Simulation summary

1. Mg3Br4Cl2, 2D slab: PET-MAD-S 1.6 (machine-learned potential) (remark: doubtful: the cell and its end members may not have kept one structure) E_mix (reference: MgCl2 and MgBr2 sheets of the same type) 1.060 meV atom⁻¹